hybrid DFT (HSE06) gives CdSiP2 (I-42d) (-1.5% biaxial strain in the (001) plane) a unit-cell edge length a of 5.608 Å, a lattice constant c of 10.67 Å, a theoretical density of 4.007 g/cc, a mean nearest-neighbour (NN) spacing of 2.324 Å, a shortest Cd–neighbor distance in the first coordination shell of 2.548 Å and a largest Cd–ligand distance in the first coordination shell of 2.548 Å. Measurements on unstrained CdSiP2 (I-42d) find a = 5.678 Å. Measurements on unstrained CdSiP2 (chalcopyrite, I-42d) find a density of 4 g/cm³. DFT (r2SCAN) gives sodium trichloride (R-3m) (+0.5% [1-100] uniaxial strain) (remark: doubtful: the cells may differ in a second way, such as a distortion that only some of them made, so their differences needn't come from the stated change) a computed bandgap of 2.43 eV.